DFT results

## Hf5Si3 (P63/mcm, #193), compare: mixture
GGA-PBE results
PBE band gap: 0.00 eV